[r²SCAN] tetragonal La2RhPt3Sb4 (P-4m2): 5d orbital population per Pt atom (occupied states) = 9.1, mean energy of the filled platinum 5d states measured from the Fermi level = -3.90 eV, 5s orbital population per Sb atom (occupied states) = 1.6, mean energy of the filled antimony 5s states measured from the Fermi level = -10.12 eV, 5p orbital population per Sb atom (occupied states) = 3.3, mean energy of the filled antimony 5p states measured from the Fermi level = -4.08 eV
[r²SCAN] tetragonal CaPdAgGe2 (I-4m2): 4d orbital population per Pd atom (occupied states) = 9.4, mean energy of the filled palladium 4d states measured from the Fermi level = -3.21 eV, 4d orbital population per Ag atom (occupied states) = 9.7, mean energy of the filled silver 4d states measured from the Fermi level = -5.47 eV, 4s orbital population per Ge atom (occupied states) = 1.5, mean energy of the filled germanium 4s states measured from the Fermi level = -8.90 eV
[r²SCAN] GaAsO3 (Cm): 4p orbital population per As atom (occupied states) = 1.7, As 4p-band center vs. VBM (occupied states) = -3.18 eV, 2p orbital population per O atom (occupied states) = 4.9, O 2p-band center vs. VBM (occupied states) = -2.72 eV
[r²SCAN] monoclinic Rh3Te2 (P21/m): 4d orbital population per Rh atom (occupied states) = 8.4, mean energy of the filled rhodium 4d states measured from the Fermi level = -2.71 eV, 5s orbital population per Te atom (occupied states) = 1.7, mean energy of the filled tellurium 5s states measured from the Fermi level = -12.76 eV, 5p orbital population per Te atom (occupied states) = 3.9, mean energy of the filled tellurium 5p states measured from the Fermi level = -4.93 eV
[r²SCAN] LaPd2O4 (I41/a): 2p orbital population per O atom (occupied states) = 4.8, mean energy of the filled oxygen 2p states measured from the Fermi level = -3.35 eV
[r2SCAN+rVV10] C10H8Cl2F4Hg2O2 (P-1): 5d orbital population per Hg atom (occupied states) = 9.8, Hg 5d-band center vs. VBM (occupied states) = -5.39 eV, 1s orbital population per H atom (occupied states) = 0.7, H 1s-band center vs. VBM (occupied states) = -4.49 eV, 2p orbital population per C atom (occupied states) = 2.6, C 2p-band center vs. VBM (occupied states) = -4.69 eV
[r2SCAN+U] triclinic FeV5O12 (P1): 3d orbital population per Fe atom (occupied states) = 6.1, Fe 3d-band center vs. VBM (occupied states) = -4.36 eV, 3d orbital population per V atom (occupied states) = 3.0, V 3d-band center vs. VBM (occupied states) = -5.06 eV, 2p orbital population per O atom (occupied states) = 4.8, O 2p-band center vs. VBM (occupied states) = -5.00 eV
[r2SCAN+rVV10] Cs2RbPtO2 (Pnnm): 5p orbital population per Cs atom (occupied states) = 5.9, Cs 5p-band center vs. VBM (occupied states) = -9.76 eV, 4p orbital population per Rb atom (occupied states) = 6.0, Rb 4p-band center vs. VBM (occupied states) = -12.42 eV, 5d orbital population per Pt atom (occupied states) = 8.6, Pt 5d-band center vs. VBM (occupied states) = -2.66 eV